Formula	Case	Theory	Result
the transition state of the gas-phase ligand exchange TaI5 + TiCl4 → TaClI4 + TiCl3I	singlet path, step 2 of 2	ωB97X-D3(BJ)	distance between the Ti and I atoms that become bonded in the reaction 2.72 Å; Ti-I MBO (bond formed on reaction) 0.78
the transition state of the gas-phase protolysis TiI4 + CH3SH → Ti(CH3S)I3 + HI	singlet path	ωB97X-D3(BJ)	r(Ti–I) for the bond being broken 3.15 Å; MBO of the breaking Ti–I bond 0.40; r(H–S) for the bond being broken 1.87 Å; MBO of the breaking H–S bond 0.23; forming Ti–S bond length 2.32 Å; Mayer bond order between the bond-forming Ti and S atoms 1.01
gas-phase proton-transfer reaction Ti(CH<sub>3</sub>)Cl<sub>3</sub> + HI → Ti(CH<sub>3</sub>)Cl<sub>2</sub>I + HCl	-	ωB97X-D3(BJ)	new Ti–I bond length in the first product 2.52 Å; Mayer bond index for the Ti-I bond formed in the first product 1.22; charge on Ti in the first product from Hirshfeld population analysis 0.39 e; length of the newly formed H–Cl bond in the second product 1.28 Å; H-Cl Mayer BO (bond formed, product 2) 0.99
homogeneous gas reaction in which Ti(CH<sub>3</sub>)I<sub>3</sub> and Al(CH<sub>3</sub>)<sub>3</sub> swap ligands to yield Ti(CH<sub>3</sub>)<sub>2</sub>I<sub>2</sub> and Al(CH<sub>3</sub>)<sub>2</sub>I	-	ωB97X-D3(BJ)	length of the first reactant's titanium–iodine bond undergoing reaction 2.51 Å; MBO(Ti–I) for the reacting bond in the first reactant 1.26; Hirshfeld charge of Ti in the first reactant 0.27 e; reacting Al-C bond distance in reactant 2 1.96 Å; Mayer bond order (MBO) of the reactive Al–C bond in the second reactant 1.05; Hirshfeld charge of the aluminum atom in the second reactant 0.59 e